## In5Al2Sb7 (P1), neutral In vacancy (site 3 of 5), 42-atom cell
DFT-r2SCAN results
average outward relaxation of the first-neighbor shell around the defect: -0.322 Å
largest displacement of a host atom: 0.415 Å

## V3Ag2(110) (I4/mmm, No. 139), 4.2 Å thick layer
BEEF-vdW results
theoretical energy gap: 0.00 eV

## Ta11MoIr12 (Cm, No. 8)
HSE12+SOC results
electronic density of states near the Fermi level (within about 0.4 eV): 0.533 states/eV per atom

## NaAgCdSe2 (P3m1, No. 156)
DFT-PBEsol results
C44: 8.78 GPa
Poisson's ratio (Voigt–Reuss–Hill average): 0.332
polycrystalline longitudinal sound velocity: 3.001 km s⁻¹
transverse elastic wave velocity in the polycrystal: 1.505 km s⁻¹
θ_D from elastic constants: 175.7 K

## Al2Si2S5O (Cm)
SevenNet-l3i5 (machine-learned potential) results
G_H: 39.54 GPa
E_Hill: 98.87 GPa
largest normal-mode wavenumber at the simulation cell's Brillouin-zone center: 660.8 cm⁻¹
AlSiO3–AlSiS3 mixing energy (P-31m endmembers as reference): 56.35 meV per atom
Poisson's ratio (Voigt–Reuss–Hill average): 0.250
polycrystalline longitudinal sound velocity: 6.677 km s⁻¹

## Cu2Au7 (P-31m)
DFT-HSE06 results
theoretical energy gap: 0.00 eV

## CaCo4In6(001) (I-42m, No. 121), 4.8 Å thick layer
DFT-PBEsol results
vacuum work function: 4.16 eV

## Hf3S5Te (P31m, No. 157), 2D slab, number of layers: 4
DFT-r2SCAN results
remark: doubtful
ionization potential (IP): 6.00 eV